Simulation summary

| formula | space group | theory | result |
|---|---|---|---|
| C₁₄H₁₅NO₂S | P1̄, triclinic | r2SCAN+rVV10 shifted to the HSE06 gap | refractive index at 589 nm for light polarized at 19° to b 1.71; refractive index at 589 nm for light polarized at 34° to a 1.83; refractive index at 49° from [001] at a wavelength of 589 nm 1.92 |
| CsMgAsS3 | P21/m | r2SCAN+rVV10 | CBM effective mass 0.49 m_0 |
| yttrium silver selenide YAg₃Se₃ | P3̄1m, trigonal | r2SCAN | closest Ag–Se contact distance 2.69 Å; closest Y–Se contact distance 2.89 Å |
| strontium yttrium tungsten oxide Sr₂YWO₆ | P2₁/c, monoclinic | HSE06 | highest W on-site moment magnitude within atom-centered spheres 0.42 μ_B |
| Rh₂Te₂IBr | Cm, monoclinic | r2SCAN+SOC | valence-band spin splitting 0.00 meV; k-linear spin-splitting coefficient of the valence band 0.12 eV Å; energy separation of the spin-split conduction bands 13 meV |
| Ti2MnCoIr2Ga2 | P-4m2 | r2SCAN | ε_1 at 633 nm 12; imaginary part of the dielectric constant at a wavelength of 633 nm 15 |
| hafnium zirconium boride HfZr₂B₆ | P6/mmm, hexagonal | r2SCAN | ħω_p 4.52 eV; square root of the mean-square Fermi velocity 9.55 ×10⁵ m/s; electrical resistivity times electron MFP 23.4 ×10⁻¹⁶ Ω m²; lowest free-carrier plasma energy 4.48 eV; ω_p,max 4.53 eV; ρ × λ (best axis) 23.2 ×10⁻¹⁶ Ω m² |
| calcium zinc germanide CaZnGe | Pnma, orthorhombic | r2SCAN | ⟨ε_2^inter⟩ (800–2500 nm) 8.3 |
| Sr-Ag-In-Ga compound Sr₂AgIn₄Ga₃ | P4̄m2, tetragonal | r2SCAN | main component V_zz of the EFG tensor at Sr -1.96 ×10²¹ V/m²; Sr quadrupolar asymmetry parameter η_Q 0.78; Sr quadrupolar coupling magnitude 14.4 MHz; highest ν_NQR(Sr) 2.28 MHz; main component V_zz of the EFG tensor at Ag -5.40 ×10²¹ V/m²; Ag quadrupolar asymmetry parameter η_Q 0.00 |
| Pt-Cu-Au compound Pt₂Cu₃Au₂ | C2/m, monoclinic | r2SCAN | imaginary dielectric function ε_2 (interband only) at 0.5 eV 75; imaginary dielectric function ε_2 (interband only) at 0.75 eV 47; imaginary dielectric function ε_2 (interband only) at 1 eV 36; imaginary dielectric function ε_2 (interband only) at 1.25 eV 29; imaginary dielectric function ε_2 (interband only) at 1.5 eV 26; imaginary dielectric function ε_2 (interband only) at 2 eV 17 |
| barium platinum silicide BaPt₆Si₄ | P1, triclinic | r2SCAN | average Bader volume of Ba 23.5 Å^3; average Bader volume of Pt 23.2 Å^3; average Bader volume of Si 10.5 Å^3 |
| SrGa2Bi | P21/m | r2SCAN+rVV10 | ε_1 at 633 nm 0.08; imaginary part of the dielectric constant at a wavelength of 633 nm 22 |